Computed values

[Ga(SO₃)(H₂O)₅]⁺ cation in water, octahedral, singlet, ligand bound by 1 O; ligand, in any protonation state: sulfite; ωB97M-V/SMD//B3LYP-D4 with no outer waters; WBI(Ga–O_ligand) 0.57; minimum Ga–water Wiberg bond order 0.37; highest WBI among the Ga–H2O bonds 0.40